Calculated properties

GGA-PBEsol run on Pb₂AsVO₆ (Pmm2) finished: density of states within about 0.2 eV of the Fermi level = 0.200 states/eV per atom, spin polarisation near the Fermi level = 70.96 %, largest spin moment on one atom = 0.388 μB
r²SCAN run on NbS2, sheet, +1.5% biaxial strain in its plane finished: density of states within about 0.2 eV of the Fermi level = 0.604 states/eV per atom
GGA-PBEsol run on HfZrNb₂N₄ (Pmmm), (100) in-plane biaxial strain of +2.25% finished: density of states within about 0.2 eV of the Fermi level = 0.457 states/eV per atom
GGA-PBE run on Zn3Se2Te (P-3m1) finished: density of states within about 0.2 eV of the Fermi level = 0.261 states/eV per atom
revPBE run on rock-salt TiN (remark: doubtful) finished: density of states within about 0.2 eV of the Fermi level = 0.422 states/eV per atom
TPSS run on NbAlC₂ (P4/mmm), using the HfAlC₂ cell parameters finished: density of states within about 0.2 eV of the Fermi level = 0.270 states/eV per atom, mean Fermi velocity = 4.505 10⁵ m/s
GGA-PBE run on PbSiGe₂ (P3m1), using the SnSiGe₂ cell parameters finished: density of states within about 0.2 eV of the Fermi level = 0.138 states/eV per atom
LDA (VWN) run on CdZnSeTe (R3m) finished: density of states within about 0.2 eV of the Fermi level = 0.348 states/eV per atom, mean Fermi velocity = 5.351 10⁵ m/s
PBE+U run on GaFeO₃ (Pm3̄m) finished: density of states within about 0.2 eV of the Fermi level = 0.372 states/eV per atom, spin polarisation near the Fermi level = 8.91 %, largest spin moment on one atom = 3.810 μB [lab value: GaFeO3 (Pc2_1n, Pna21): ordered moment = 3.9 μB (for Fe, Fe1 site)]
GGA-PBE run on B2 RuTa (Pm-3m) finished: density of states within about 0.2 eV of the Fermi level = 1.558 states/eV per atom, mean Fermi velocity = 3.338 10⁵ m/s
GGA-PBE run on LuOs₂Si₂ (I4/mmm) finished: density of states within about 0.2 eV of the Fermi level = 0.581 states/eV per atom
GGA-PBEsol run on PbRuO₃ (Pm3̄m), using the BaRuO₃ cell parameters finished: density of states within about 0.2 eV of the Fermi level = 0.588 states/eV per atom, spin polarisation near the Fermi level = -3.61 %, largest spin moment on one atom = 0.785 μB